Simulation summary

At the LDA on r²SCAN+rVV10 geometries level, a slab model of the orthorhombic Pca21 HfO2 (010) surface (free-standing, 6 cation layers) (c-axis polarization, 2 HCl added to each side of the slab, in-plane cell area 26 Å²) (remark: not checked against measurements) shows a surface energy (mean of both faces, relative to the crystal and free HCl at 0 K) of -0.55 J/m2, an energy relative to the bulk monoclinic (P21/c) phase and free HCl at 0 K of -100.6 meV per cation, an energy of the crystal that it was cut from relative to the bulk monoclinic (P21/c) phase of 48.6 meV per cation and an energy change from the bare film (per HCl taken up, negative if favorable) of -2.198 eV. At the r2SCAN meta-GGA level, Hf on Si's site next to P on Si's site in α-quartz SiO2 [P3221] (charge +1) (remark: such values missed their lab check) shows an initial-state O 1s binding-energy shift from the perfect crystal (one atom 3.0 Å from the defect's centre) of 1.17 eV, an initial-state O 1s binding-energy shift from the perfect crystal (one atom 3.1 Å from the defect's centre) of 0.51 eV, an initial-state Si 2p binding-energy shift from the perfect crystal (one atom 3.4 Å from the defect's centre) of 1.38 eV, an initial-state Si 2p binding-energy shift from the perfect crystal (one atom 3.6 Å from the defect's centre) of 0.51 eV, an initial-state Si 2p binding-energy shift from the perfect crystal (one atom 3.8 Å from the defect's centre) of 1.26 eV and an initial-state Si 2p binding-energy shift from the perfect crystal (one atom 4.1 Å from the defect's centre) of 0.44 eV. According to DD-PBE0, a substitutional chlorine impurity (Cl_O) in an amorphous oxide of In and Ga in the atomic ratio 2:1 (O site, first-shell In at 2.08, 2.14, 2.15 and 2.40 Å in the undefected cell) (remark: a learned potential made the glass; not checked against measurements; one site in one model; includes a lasting rearrangement of the glass) has a transition level below conduction band (+1/-1) of -0.47 eV. At the rev-vdW-DF2 level, atomic Rh adsorbed on Rh(111) precovered with 3.0 PF3 per nm² (slab cell with a surface area of 1.01 nm²) (remark: this method missed its lab check on clean surfaces) shows a formation energy (against Rh(s)) of 1.54 eV and a change in adsorption energy from the clean surface (positive if weaker) of 0.00 eV. According to rev-vdW-DF2 with spin-orbit coupling, monolayer PtS2 on a polar monolayer of α-In2Se3 (2×2 on √3×√3 cells, rotated by 30°, the polar layer strained to fit, the polar layer's dipole towards PtS2, which lies on its fourfold side) (remark: not checked against measurements) has a valence band maximum relative to the vacuum above (at Γ in the supercell's folded zone) of -5.487 eV, a share of the valence band maximum on layer 1 from the bottom of 100 %, a share of the valence band maximum on layer 2 from the bottom of 0.00 %, a conduction band minimum relative to the vacuum above (at 0.92 of the way from Γ to M in the supercell's folded zone) of -4.793 eV, a share of the conduction band minimum on layer 1 from the bottom of 2 % and a share of the conduction band minimum on layer 2 from the bottom of 98 %. At the optB88-vdW//rev-vdW-DF2 level, SiF4 adsorbed on Ru(0001) (remark: the same calculation in rev-vdW-DF2 missed its lab check) shows an adsorption energy (negative if bound) of -0.30 eV and a formation energy (against HF(g), SiH4(g) and H2(g)) of -5.65 eV. At the r2SCAN meta-GGA level, Be on Au's site at the top of the slip by 1/6[11-2] on (111) in Au [Fm-3m] shows a Bader charge of Be (on the site nearest the fault plane) of 1.57 e, a distance from Be to its nearest atom (on the site nearest the fault plane) of 2.474 Å, a Bader charge of Be (far from the fault) of 1.56 e, a distance from Be to its nearest atom (far from the fault) of 2.417 Å and a relaxation volume (far from the fault) of -4.0 Å³. At the CCSD(T)//ωB97X-D3(BJ) level, gaseous SiF(OH)3 (name: fluorotrihydroxysilane) (remark: not checked against measurements) shows a vertical ionization energy of 12.56 eV and an adiabatic ionization energy of 11.64 eV. At the PBE0-D3(BJ)//ωB97X-D3(BJ) level, the reaction AlH(AsH3)(g) + e⁻ → AlH(g) + AsH3⁺(g) + 2e⁻ (remark: not checked against measurements; the neutral has a lower form) shows a thermochemical threshold energy at 0 K of 9.98 eV. At the r²SCAN+rVV10 level, substitutional Ti on the Ge site in orthorhombic germanium(II) selenide (remark: this charge state isn't settled) shows a Bader charge of the Ti atom (defect charge -1) of 1.26 e. According to HSE06 on r²SCAN+rVV10 geometries, an unsupported (011) nanosheet comprising 8 cationic layers of m-Hf0.5Zr0.5O2 (P21/c) (alternating Hf and Zr planes, +1.5% biaxial strain, clean surfaces) (remark: not checked against measurements) has a surface energy (mean of both faces, relative to the equally strained crystal) of 1.48 J/m2, an energy relative to the bulk monoclinic (P21/c) phase without strain of 456.2 meV per cation, an energy of the equally strained crystal that it was cut from relative to the bulk monoclinic (P21/c) phase without strain of 10.3 meV per cation and a magnitude of the difference between its faces' vacuum levels of 0.03 eV. According to PBEsol ΔSCF on r²SCAN geometries, a Mo atom (bonded to 2 O at 2.10 to 2.28 Å, 1 N at 2.11 Å and 4 Mo at 2.77 to 3.27 Å; bonded to the added N; in the electrode's outer plane) at interstitial N (1.3 Å outside the electrode's outer plane) in a stack of Mo(110)/amorphous Al2O3/Mo(110) with an excess of 6.2 O atoms nm⁻² (remark: atoms' shifts narrowly missed their lab check; one small model of the interface; the stack has a lower, rebuilt form; includes a wider rearrangement of the stack) has a core-level Mo 3d5/2 binding energy (from the Fermi level, calibrated to one measured line) of 228.60 eV, a core-level Mo 3d binding-energy shift (relative to the mean line inside the electrode without the defect) of 0.47 eV, an initial-state part of the Mo 3d shift (relative to the mean line inside the electrode without the defect) of 0.61 eV and a final-state (screening) part of the Mo 3d shift (relative to the mean line inside the electrode without the defect) of -0.14 eV. According to rev-vdW-DF2, Rh(acac)2 adsorbed on Al/Rh-terminated RhAl(110) (acac: acetylacetonate) has a shortest bond from adsorbate Rh to surface Al of 2.38 Å, a shortest bond from adsorbate Rh to surface Rh of 2.99 Å, a shortest bond from adsorbate C to surface Rh of 2.26 Å, a shortest bond from adsorbate O to surface Al of 1.86 Å, a shortest bond from adsorbate C to surface Al of 2.54 Å and a shortest bond from adsorbate O to surface Rh of 2.23 Å. At the LAK on r²SCAN geometries level, an O atom (bonded to 2 In and 1 Ga; 2.56 Å from the defect) at an O vacancy holding one H (charge +1; as H on metal; the missing O was bonded to 2 In and 2 Ga; nearest metals Ga at 2.0 Å, In at 2.1 Å, Ga at 2.3 Å, In at 2.7 Å and Ga at 3.3 Å) in amorphous InGaO_x (In/Ga = 3/1) (remark: such values missed their lab check; a learned potential made the glass) shows a quadrupole coupling C_Q of ¹⁷O of 5.04 MHz. According to CCSD(T)//ωB97X-D3(BJ), the gas-phase dissociative electron attachment e⁻ + SbH2(OEt) → SbH2 + OEt⁻ (remark: not checked against measurements) has a thermochemical threshold energy at 0 K of 1.15 eV. At the r²SCAN+rVV10 level, the reaction C6H6N* + NH3 → aniline + NH2* at a full inhibitor layer of aniline (bound by aniline → C6H6N* + ½ H2; 2.0 per nm²) on clean W(110) surface (in-plane cell area 1.48 nm²) (remark: the reference surface relaxed to a lower form) shows a Bader charge of the reacting H atom at the transition state of 0.51 e. According to ωB97M-V//ωB97X-D3(BJ), the gas-phase dissociation i-C3F7OCH3⁻ (in loosely held pieces) → CH3OCFCF3⁻ + CF3 (parent molecule: heptafluoroisopropyl methyl ether) (remark: not checked against measurements) has a dissociation energy at 0 K of 2.97 eV. According to RPBE//rev-vdW-DF2, CH3C(N)NCHO* → CH3C(N)NCO* + H* on Cu(111) has an activation barrier from the adsorbed reactant of 0.91 eV. According to ωB97M-V//ωB97X-D3(BJ), CoO⁻ formation by electron attachment to gas-phase Co(O)H with loss of a neutral hydrogen atom (remark: not checked against measurements; a ground state's spin is unsure) has a thermochemical threshold energy at 0 K of 0.91 eV. According to HSE06 on r²SCAN geometries, an O atom (bonded to 3 In at 2.01 to 2.09 Å) in amorphous In-Ga-Zn oxide (In:Ga:Zn = 3:1:2) (defect-free, quenched sample 4) (remark: such values missed their lab check; a learned potential made the glass) has a quadrupole coupling C_Q of ¹⁷O of 5.81 MHz. At the LAK on r²SCAN geometries level, an O atom (bonded to 3 In; 2.70 Å from the defect) at interstitial H (charge -1; as a hydroxyl; nearest metals Zn at 2.4 Å, Ga at 2.4 Å, Zn at 2.7 Å, In at 3.1 Å and In at 3.3 Å) in amorphous form of InGaZnO4 (remark: such values missed their lab check; a learned potential made the glass; metals trap two of the electrons, and in HSE06 such forms are almost never as stable as charge +1; includes a lasting rearrangement of the glass) shows a quadrupole coupling C_Q of ¹⁷O of 4.02 MHz. At the HSE06-D3(BJ)//r²SCAN+rVV10 level, an inhibitor layer of benzaldehyde (bound by benzaldehyde + H* → C7H7O*) on amorphous Si3N4 with 4.3 NH2 and 4.3 NH per nm² (1.16 nm² cell) (remark: r2SCAN+rVV10 missed its lab check on layers' densities and losses; one patch of a glass that a learned potential made; the slab has a lower form; this layer may not form) shows a saturation coverage (until sites run out or further molecules gain over 0.5 eV less than the first) of 4.3 molecules per nm². At the r²SCAN+rVV10 level, AlN(10-10), with one F on each top Al and one H on each top N, after replacing 4.3 N per nm² by 3 F each (0.93 nm² slab cell) (remark: a rebuilt layer, which a real surface needn't reach) shows a highest occupied level of the slab's upper half (relative to vacuum) of -5.71 eV and a lowest unoccupied level of the slab's upper half (relative to vacuum) of -2.20 eV. At the RPBE//rev-vdW-DF2 level, B13C2 [R-3m] (remark: not checked against measurements) shows a formation energy of -0.07 eV/atom.